Computed values

1. cubic Yb3SbBr3 in Pm-3m: r2SCAN+rVV10 density of states at the Fermi energy 0.089 per eV per atom